[PBEsol] Hf2TaTiO8 in C222: electronic density of states near the Fermi level (within about 0.4 eV) = 0.396 states/eV per atom, degree of spin polarisation around E_F = 48.69 %, largest atomic spin magnetic moment = 0.469 μ_B
[HSE06] Pt9Pd2Zn in P4/mmm, neutral Zn vacancy, periodic cell with 48 atoms: electronic density of states near the Fermi level (within about 0.4 eV) = 0.893 states/eV per atom
[PBEsol] Ni2Au2In in C2/c, substitutional Ag impurity at the Au site (next to 2 Au, 2 In and 6 Ni), 1/12 substitution: electronic density of states near the Fermi level (within about 0.4 eV) = 0.665 states/eV per atom
[r2SCAN+SOC] PdAuSn4 in P4/mmm: electronic density of states near the Fermi level (within about 0.4 eV) = 0.397 states/eV per atom